HSE06 gives Ca2P2O7 (C2/m) (remark: doubtful: it includes the strain energy of another functional's geometry) a ΔEf of -2.9 eV atom⁻¹. In experiments on Ca2P2O7 (phase not stated), the formation enthalpy is -3338.8 kJ/mol (single crystal, 298 K).

PET-OMat-S (machine-learned potential) predicts that W3Rh (Fm-3m) has a ΔEf of 0.2 eV atom⁻¹.

HSE06 gives Ir10CoNi (I4/mmm) (remark: doubtful) a ΔEf of 0.0 eV atom⁻¹.

r2SCAN predicts that Cd3SnSeTe3 (R3m) has a ΔEf of -0.4 eV atom⁻¹.

PET-MAD-S 1.6 (machine-learned potential) predicts that Li2ThBr2I4 (C2/m) has a ΔEf of -1.7 eV atom⁻¹.

PET-OMAD-S (machine-learned potential) predicts that Ru7Ir (P-6m2) has a ΔEf of 0.0 eV atom⁻¹.

r2SCAN gives RhPt2Al4 (R-3m) a ΔEf of -1.1 eV atom⁻¹.

PBEsol gives HfZr3Ta4N4 (I4mm) a ΔEf of -1.2 eV atom⁻¹.